When gaseous TiCl2(OMe)2⁻ (doublet, anion of: dichlorodimethoxotitanium) is calculated with ωB97X-D3(BJ), the Ti partial atomic charge (Hirshfeld) is 0.38 e, the Hirshfeld charge per Cl atom is -0.39 e, the Hirshfeld charge per OMe ligand is -0.31 e, the Hirshfeld spin population on the Ti atom is 0.90, the spin population (Hirshfeld) of each chlorine atom is 0.04 and the Hirshfeld spin population ρ_s of each OCH₃ ligand is 0.01.

When Ru(10-11) with adsorbed CH2C(O)CHCO is calculated with optB88-vdW//rev-vdW-DF2 (remark: the same calculation in rev-vdW-DF2 missed its lab check), the E_f [CH4(g)/H2O(g)/H2(g) reference] is 2.91 eV.

When wurtzite Al0.75Sc0.25N with Zn on 8.33% of the cation sites and Ti on 8.33% of the cation sites (stress-free, one quasi-random Al28Sc12Ti4Zn4N48 cell, single domain) is calculated with r2SCAN (remark: the same calculation in r2SCAN+rVV10 missed its lab check), the piezoelectric tensor component d33 is 18.1 pm/V, the piezoelectric tensor component d31 is -6.6 pm/V, the piezoelectric tensor component d15 is -2.3 pm/V and the piezoelectric strain coefficient d33,f of a laterally clamped film, along c is 10.39 pm/V.

We ran PBE0-D3(BJ)//ωB97X-D3(BJ) on the gas-phase dissociation CF3CH2CF3 → CF3CHCF3 + H (parent molecule: 1,1,1,3,3,3-hexafluoropropane) (remark: not checked against measurements) and found that its bond cleavage energy at 0 K is 4.31 eV.

When gaseous MoCl4(OH)⁺ (singlet, cation of: tetrachloro(hydroxo)molybdenum) is calculated with ωB97X-D3(BJ), the energy of zero-point vibrations is 0.547 eV, the harmonic wavenumber of the lowest-frequency vibration is 51 cm-1 and the highest vibrational frequency in the harmonic approximation is 3772 cm-1.

We ran HSE06 on r²SCAN geometries on a Zn atom (bonded to 4 O; 2.47 Å from the defect) at interstitial H (charge +1; as a hydroxyl; nearest metals Zn at 2.5 Å, Zn at 2.6 Å, In at 2.7 Å, In at 3.0 Å and Zn at 3.3 Å) in amorphous 5:1:6 indium-gallium-zinc oxide (remark: such values missed their lab check; a learned potential made the glass) and found that its ⁶⁷Zn NQCC (C_Q) is -31.6 MHz.

We ran rev-vdW-DF2 on r²SCAN+rVV10 geometries on one triplet O2 molecule in methyl-terminated OSG (SiCOH) with Me/Si ≈ 0.67 (Si27C18O45H54 cell) (closest guest–host pair O···H at 2.43 Å, in one cell's bottleneck centred 1.81 Å from the nearest atom of the glass without the guest) (remark: not checked against measurements; the glass is a bond-switching model; the search can miss sites where the gas takes an electron or reacts; what the saddle joins is unconfirmed; the top is approximate, as no saddle converged) and found that its permeation barrier (highest point on the lowest-barrier path through the glass, relative to the free gas) is 0.24 eV and its diffusion activation energy E_D (maximum along the most favourable pathway through the glass, measured from the most stable site) is 0.48 eV.

We ran harmonic transition-state theory on RPBE//rev-vdW-DF2 on the reaction Ti(CH3C(CH2)CH3)Br3* → TiBr3* + CH3C(CH2)CH3* on Al-terminated Al3Ti(110) (remark: the program warned about an electronic state) and found that its base-10 logarithm of the per-site reverse rate constant in s⁻¹ at 300 °C and unit coverages is 3.7.